Simulation summary

crystal  space group  method  result
Ca$_2$In$_6$Ga  No. 65  r2SCAN meta-GGA  indium 5s occupation number per atom 1.2; barycentre of the filled part of the In 5s band referenced to the Fermi energy -5.60 eV; indium 5p occupation number per atom 2.2; barycentre of the filled part of the In 5p band referenced to the Fermi energy -2.89 eV; gallium 4s occupation number per atom 1.6; barycentre of the filled part of the Ga 4s band referenced to the Fermi energy -4.46 eV
ErNi9In2  P4/mbm  r2SCAN meta-GGA  indium 5p occupation number per atom 2.5; barycentre of the filled part of the In 5p band referenced to the Fermi energy -4.04 eV
Mg$_4$Ag$_4$Ga$_3$  No. 12  r2SCAN meta-GGA  silver 4d occupation number per atom 9.8; barycentre of the filled part of the Ag 4d band referenced to the Fermi energy -5.45 eV; gallium 4s occupation number per atom 1.5; barycentre of the filled part of the Ga 4s band referenced to the Fermi energy -6.31 eV; gallium 4p occupation number per atom 3.0; barycentre of the filled part of the Ga 4p band referenced to the Fermi energy -3.01 eV
Ti$_2$RuAl$_3$  No. 194  r2SCAN meta-GGA  titanium 3d occupation number per atom 2.8; barycentre of the filled part of the Ti 3d band referenced to the Fermi energy -1.44 eV; ruthenium 4d occupation number per atom 7.5; barycentre of the filled part of the Ru 4d band referenced to the Fermi energy -2.61 eV; aluminum 3p occupation number per atom 2.4; barycentre of the filled part of the Al 3p band referenced to the Fermi energy -3.48 eV
La3CoWO6S3  P63/m, No. 176  r2SCAN meta-GGA  lanthanum 5d occupation number per atom 1.2; centre of gravity of the occupied La 5d states with respect to the top of the valence band -3.80 eV; lanthanum 4f occupation number per atom 0.2; centre of gravity of the occupied La 4f states with respect to the top of the valence band -2.78 eV; cobalt 3d occupation number per atom 7.6; centre of gravity of the occupied Co 3d states with respect to the top of the valence band -1.54 eV
Ba$_2$MgTe$_3$  No. 62  r2SCAN+rVV10  barium 5p occupation number per atom 6.0; centre of gravity of the occupied Ba 5p states with respect to the top of the valence band -12.85 eV; tellurium 5s occupation number per atom 1.9; centre of gravity of the occupied Te 5s states with respect to the top of the valence band -9.80 eV; tellurium 5p occupation number per atom 5.4; centre of gravity of the occupied Te 5p states with respect to the top of the valence band -1.39 eV
Sc$_4$AuC$_2$Bi  No. 187  r2SCAN meta-GGA  scandium 3d occupation number per atom 1.8; gold 5d occupation number per atom 9.7; barycentre of the filled part of the Au 5d band referenced to the Fermi energy -5.04 eV; carbon 2p occupation number per atom 3.5; barycentre of the filled part of the C 2p band referenced to the Fermi energy -2.30 eV; bismuth 6s occupation number per atom 1.8
LiSc(CN2)2  Pbcn  r2SCAN meta-GGA  scandium 3d occupation number per atom 1.3; centre of gravity of the occupied Sc 3d states with respect to the top of the valence band -3.82 eV; carbon 2p occupation number per atom 1.9; centre of gravity of the occupied C 2p states with respect to the top of the valence band -4.90 eV; nitrogen 2p occupation number per atom 4.0; centre of gravity of the occupied N 2p states with respect to the top of the valence band -3.47 eV
Bi$_2$ZnO$_4$  No. 135  r2SCAN meta-GGA  oxygen 2p occupation number per atom 5.1; centre of gravity of the occupied O 2p states with respect to the top of the valence band -2.52 eV
IF$_7$  No. 41  r2SCAN+rVV10  iodine 5p occupation number per atom 1.3; centre of gravity of the occupied I 5p states with respect to the top of the valence band -6.53 eV; fluorine 2p occupation number per atom 5.5; centre of gravity of the occupied F 2p states with respect to the top of the valence band -2.64 eV
BaTe$_2$F$_{10}$  No. 15  r2SCAN+rVV10  fluorine 2p occupation number per atom 5.6; centre of gravity of the occupied F 2p states with respect to the top of the valence band -3.02 eV
C$_{10}$H$_{16}$Cl$_2$N$_2$O$_4$  No. 14  r2SCAN+rVV10  nitrogen 2p occupation number per atom 3.2; centre of gravity of the occupied N 2p states with respect to the top of the valence band -7.34 eV; chlorine 3p occupation number per atom 5.1; centre of gravity of the occupied Cl 3p states with respect to the top of the valence band -3.65 eV
K$_2$Mg$_2$Ge$_2$O$_7$  No. 162  r2SCAN meta-GGA  potassium 3p occupation number per atom 6.0; centre of gravity of the occupied K 3p states with respect to the top of the valence band -11.98 eV; germanium 4s occupation number per atom 0.5; centre of gravity of the occupied Ge 4s states with respect to the top of the valence band -6.58 eV; germanium 4p occupation number per atom 1.0; centre of gravity of the occupied Ge 4p states with respect to the top of the valence band -3.58 eV
Sr$_2$AgAu$_3$Ge$_4$  No. 115  r2SCAN meta-GGA  germanium 4p occupation number per atom 3.2; barycentre of the filled part of the Ge 4p band referenced to the Fermi energy -3.01 eV
LaAuIn$_2$  No. 139  r2SCAN meta-GGA  lanthanum 5d occupation number per atom 2.4; barycentre of the filled part of the La 5d band referenced to the Fermi energy -2.47 eV; lanthanum 4f occupation number per atom 0.2; barycentre of the filled part of the La 4f band referenced to the Fermi energy -1.99 eV; gold 5d occupation number per atom 9.6; barycentre of the filled part of the Au 5d band referenced to the Fermi energy -4.68 eV
LaPd$_4$Pt$_2$  No. 139  r2SCAN meta-GGA  lanthanum 5d occupation number per atom 2.0; barycentre of the filled part of the La 5d band referenced to the Fermi energy -3.12 eV; lanthanum 4f occupation number per atom 0.2; barycentre of the filled part of the La 4f band referenced to the Fermi energy -2.33 eV; palladium 4d occupation number per atom 9.3; barycentre of the filled part of the Pd 4d band referenced to the Fermi energy -2.67 eV
Sr3GeAs4  Pnma  r2SCAN+rVV10  germanium 4s occupation number per atom 1.3; centre of gravity of the occupied Ge 4s states with respect to the top of the valence band -9.37 eV; germanium 4p occupation number per atom 2.5; arsenic 4s occupation number per atom 1.7; centre of gravity of the occupied As 4s states with respect to the top of the valence band -10.13 eV; arsenic 4p occupation number per atom 4.2
Hf$_4$RuRh$_3$  No. 139  r2SCAN meta-GGA  hafnium 5d occupation number per atom 2.8; barycentre of the filled part of the Hf 5d band referenced to the Fermi energy -3.32 eV; ruthenium 4d occupation number per atom 7.4; barycentre of the filled part of the Ru 4d band referenced to the Fermi energy -3.03 eV; rhodium 4d occupation number per atom 8.3; barycentre of the filled part of the Rh 4d band referenced to the Fermi energy -3.49 eV
BiPoO$_4$  No. 9  r2SCAN meta-GGA  oxygen 2p occupation number per atom 5.0; centre of gravity of the occupied O 2p states with respect to the top of the valence band -2.37 eV
MgNb$_2$Rh$_3$Bi$_3$  No. 9  r2SCAN meta-GGA  bismuth 6p occupation number per atom 3.6; centre of gravity of the occupied Bi 6p states with respect to the top of the valence band -3.23 eV
Ca$_2$BiSbO$_6$  No. 146  r2SCAN meta-GGA  bismuth 6s occupation number per atom 1.8; centre of gravity of the occupied Bi 6s states with respect to the top of the valence band -8.18 eV; bismuth 6p occupation number per atom 1.3; centre of gravity of the occupied Bi 6p states with respect to the top of the valence band -4.02 eV; antimony 5s occupation number per atom 0.7; centre of gravity of the occupied Sb 5s states with respect to the top of the valence band -7.97 eV
C7H3BrFNO3  P21  r2SCAN+rVV10  nitrogen 2p occupation number per atom 1.8; centre of gravity of the occupied N 2p states with respect to the top of the valence band -7.68 eV; bromine 4p occupation number per atom 4.9; centre of gravity of the occupied Br 4p states with respect to the top of the valence band -2.12 eV; fluorine 2p occupation number per atom 5.3; centre of gravity of the occupied F 2p states with respect to the top of the valence band -5.95 eV
Bi4O3(BO3)2  P21/c  r2SCAN meta-GGA  bismuth 6s occupation number per atom 1.8; centre of gravity of the occupied Bi 6s states with respect to the top of the valence band -8.14 eV; bismuth 6p occupation number per atom 1.3; centre of gravity of the occupied Bi 6p states with respect to the top of the valence band -3.65 eV; boron 2p occupation number per atom 1.0; centre of gravity of the occupied B 2p states with respect to the top of the valence band -4.68 eV
WMoTe$_4$  No. 35  r2SCAN+rVV10  tellurium 5p occupation number per atom 4.1; centre of gravity of the occupied Te 5p states with respect to the top of the valence band -3.09 eV